Simulation summary

low-density a-InGaZnO<sub>4</sub> (ρ = 4.75 g/cm³), O atom (bonded to 1 In, 2 Ga and 1 Zn; to 1 In, 1 Ga and 1 Zn without the defect; 3.24 Å from the defect) at an O vacancy holding two H (charge 0; as two H on metals; the missing O was bonded to 2 In and 1 Ga; nearest metals Ga at 1.9 Å, In at 2.3 Å, In at 2.3 Å, In at 3.5 Å and Zn at 4.0 Å)
functional: DFT (r2SCAN)
remark: such values missed their lab check; a learned potential made the glass
¹⁷O C_Q: -3.55 MHz
quadrupolar asymmetry parameter η<sub>Q</sub>: 0.66

amorphous multicomponent oxide with In, Ga and Zn cations in a mole ratio of 1:2:1, O atom (bonded to 1 In and 2 Ga; 3.68 Å from the defect) at interstitial H (charge +1; as a hydroxyl; nearest metals Ga at 2.4 Å, In at 2.6 Å, In at 2.7 Å, In at 2.9 Å and In at 3.0 Å)
functional: LAK on r2SCAN geometries
remark: such values missed their lab check; a learned potential made the glass
¹⁷O C_Q: -4.48 MHz

amorphous multicomponent oxide with In, Ga and Zn cations in a mole ratio of 2:3:1, O atom (bonded to 2 In, 1 Ga and 1 Zn at 1.96 to 2.48 Å), quenched structure 2, no defects
functional: r2SCAN with semicore states
remark: such values missed their lab check; a learned potential made the glass
¹⁷O C_Q: 3.64 MHz

amorphous multicomponent oxide with In, Ga and Zn cations in a mole ratio of 2:1:1, O atom (bonded to 3 In at 2.09 to 2.14 Å), quenched structure 6, no defects
functional: DFT (r2SCAN)
remark: such values missed their lab check; a learned potential made the glass
¹⁷O C_Q: 3.85 MHz
quadrupolar asymmetry parameter η<sub>Q</sub>: 0.35

amorphous In-Ga-Zn oxide (In:Ga:Zn = 10:1:1), O atom (bonded to 2 In, 1 Ga and 1 Zn; 2.43 Å from the defect) at interstitial H (charge -1; as H on metal; nearest metals In at 1.9 Å, In at 1.9 Å, In at 2.4 Å, Zn at 2.7 Å and In at 3.0 Å)
functional: HSE06 on r2SCAN geometries
remark: such values missed their lab check; a learned potential made the glass; usually not the lowest form at this charge
¹⁷O C_Q: 2.58 MHz

amorphous Ga<sub>2</sub>O<sub>3</sub> (a-Ga<sub>2</sub>O<sub>3</sub>), O atom (bonded to 3 Ga at 1.85 to 1.89 Å), quenched structure 4, no defects
functional: LAK on r2SCAN geometries
remark: such values missed their lab check; a learned potential made the glass
¹⁷O C_Q: 5.22 MHz

amorphous multicomponent oxide with In, Ga and Zn cations in a mole ratio of 2:1:2, O atom (bonded to 1 In and 3 Zn at 2.00 to 2.09 Å), quenched structure 3, no defects
functional: LAK on r2SCAN geometries
remark: such values missed their lab check; a learned potential made the glass
¹⁷O C_Q: 1.41 MHz

a-InZnO (In:Zn = 1:2), O atom (bonded to 2 In and 2 Zn; 2.39 Å from the defect) at interstitial H (charge -1; as H on metal; nearest metals Zn at 1.6 Å, In at 2.0 Å, Zn at 2.3 Å, Zn at 2.8 Å and In at 3.3 Å)
functional: HSE06 on r2SCAN geometries
remark: such values missed their lab check; a learned potential made the glass; usually not the lowest form at this charge
¹⁷O C_Q: 2.78 MHz

a-GaZnO (Ga:Zn = 1:2), O atom (bonded to 2 Ga and 1 Zn; 2.72 Å from the defect) at interstitial H (charge -1; as H on metal; nearest metals Zn at 1.6 Å, Zn at 1.8 Å, Ga at 2.8 Å, Ga at 2.9 Å and Ga at 3.1 Å)
functional: LAK on r2SCAN geometries
remark: such values missed their lab check; a learned potential made the glass; usually not the lowest form at this charge
¹⁷O C_Q: 4.77 MHz

amorphous In-Zn oxide (In:Zn = 1:3), O atom (neighbours Zn at 1.93 Å (which has 3 O), Zn at 2.00 Å (4 O), In at 2.09 Å (5 O), In at 2.13 Å (6 O); 2.77 Å from the defect) at an O vacancy holding one H (charge +1; as H on metal; the missing O was bonded to 2 In and 2 Zn; nearest metals Zn at 1.8 Å, Zn at 2.3 Å, In at 2.5 Å, In at 2.6 Å and Zn at 2.8 Å)
functional: HSE06 on r2SCAN geometries
remark: such values missed their lab check; a learned potential made the glass
¹⁷O C_Q: 4.24 MHz
quadrupolar asymmetry parameter η<sub>Q</sub>: 0.32

amorphous multicomponent oxide with In, Ga and Zn cations in a mole ratio of 1:4:1, O atom (bonded to 1 In and 2 Ga; 3.12 Å from the defect) at interstitial H (charge -1; as H on metal; nearest metals In at 1.9 Å, In at 2.0 Å, Zn at 2.8 Å, In at 2.9 Å and Ga at 3.2 Å)
functional: LAK on r2SCAN geometries
remark: such values missed their lab check; a learned potential made the glass; usually not the lowest form at this charge
¹⁷O C_Q: 4.11 MHz

amorphous multicomponent oxide with In, Ga and Zn cations in a mole ratio of 1:1:2, O atom (bonded to 1 In, 1 Ga and 1 Zn at 1.83 to 2.12 Å), quenched structure 5, no defects
functional: LAK on r2SCAN geometries
remark: such values missed their lab check; a learned potential made the glass
¹⁷O C_Q: 5.33 MHz